Computed values

Mg2BN2Cl (#15) by optB88-vdW => E_f -1.6 eV per atom
InGa3P4 (#6), 6 GPa by PBE0 (remark: without LO-TO splitting) => top zone-centre optical mode 421 1/cm
Ni5Al3 (Cmmm) by r²SCAN => λ 0.141, mean free path le of conduction electrons at 300 K 14.40 nm
Ta2O5 (tantalum pentoxide) (#12) by PBEsol => crystal density 5.850 g/cc, b 6.727 Å, mean Ta-site bond distance (CN = 5) 1.929 Å; vs expt.: Ta2O5 (phase not stated): density 8.2 g/cm³ (printed as specific gravity)
CaAlSnGe2 (#8) by r2SCAN+SOC => mean density of states in a window of roughly ±0.4 eV centred on EF 0.221 states/eV per atom
CdSnGePAs (#1) by AM05 => mean density of states in a window of roughly ±0.4 eV centred on EF 0.130 states/eV per atom
FrLuTe2 (#194) by PBEsol => calculated band gap Eg 1.1 eV
B4As3P (#215) by MS1 => E_f -0.2 eV per atom
Al2AsSb (#156), biaxial ε∥ = -3.6%, (10-10) plane by LDA => E(ε) − E(0) 28.14 meV/atom, half-trace of the in-plane stress tensor (compression negative) -5.080 GPa
tetragonal hafnium oxide, +1.5% uniaxial deformation along [001] by HSE06 => mean transverse strain ε_trans -0.135 %
TaWMo4 (#65), biaxial ε∥ = -3%, (010) plane by HSE06 => cell volume per atom 15 Å^3/atom
Li2MgZnH6 (#146), 12 GPa by PBEsol+D3 => calculated band gap Eg 2.9 eV
NbMo (#74) by r2SCAN-L => cell volume per atom 17 Å^3/atom
ZnGeAs2 (zinc germanium arsenide) (#122), at the lattice parameters of ZnGeP2 by PBE0 => calculated band gap Eg 2.1 eV; vs expt.: unstrained ZnGeAs2 (chalcopyrite, I-42d): band gap 1.15 eV (300 K)
WAlO4 (#65), biaxial ε∥ = +2.4%, (010) plane by r²SCAN (remark: doubtful) => frequency of the lowest Γ-point optical mode (negative values denote imaginary frequencies) 118.2 1/cm
Cd5S3SeTe (R3m) by MS-PBEl (remark: doubtful: the gap is so narrow that the bands may be inverted) => me* 0.09 m_0
WMo2CoRu (#42) by SOGGA11 => mean density of states in a window of roughly ±0.4 eV centred on EF 1.054 states/eV per atom
Mg5S4Se (#139) by BEEF-vdW (remark: doubtful) => me* 0.35 m_0
Ru2IrNi2Al5 (#99), -3% uniaxial deformation along [100] by PET-OMat-S (machine-learned potential) => E(ε) − E(0) 8.032 meV/atom, uniaxial stress (+ tensile, − compressive) -6.753 GPa
YSc2InN (#123), +0.75% uniaxial deformation along [110] by HSE12 => cell volume per atom 19 Å^3/atom
Pd2In3 (#164), -2.4% uniaxial deformation along [0001] by PBEsol => cell volume per atom 20 Å^3/atom
YNi2P2 (#164), at the lattice parameters of ScNi2P2 by M06-SX => mean density of states in a window of roughly ±0.2 eV centred on EF 0.339 states/eV per atom
CaAu2Ge2 (I4/mmm) by PET-OMat-S (machine-learned potential) => E_f -0.5 eV per atom
Ta3V (#63) by HISS => mean density of states in a window of roughly ±0.2 eV centred on EF 1.090 states/eV per atom
BaTi2P2 (#139) by r2SCAN+SOC => mean density of states in a window of roughly ±0.2 eV centred on EF 0.793 states/eV per atom
HfZrTaNb5S12 (#1) by LC-ωPBE => energy of mixing ΔE_mix (reference states: Zr2TaNb5S12 and Hf2TaNb5S12, both in space group P1) 0.067 meV/atom
GeSi2N4 (Fd-3m), at 7.5 GPa by PBEsol (remark: without LO-TO splitting) => top zone-centre optical mode 961 1/cm
MnNi3Ga2 (#164) by LDA => net spin moment 0.6 μB/atom
Cs2Be2BrCl5 (Cm) by HSE06 => calculated band gap Eg 6.7 eV
NbRh2Cu (P4/mmm) by r²SCAN => frequency of the lowest Γ-point optical mode (negative values denote imaginary frequencies) 136.4 1/cm
MgHg3ZnTe5 (#160), 1.5 GPa by HISS => calculated minimum direct energy gap 1.010 eV
MoNi3 (#166) by LDA => mean density of states in a window of roughly ±0.2 eV centred on EF 1.623 states/eV per atom, avg. Fermi velocity vF 2.369 10⁵ m/s, spin polarization near EF -36.20 %, maximum site-projected spin moment 0.368 Bohr magnetons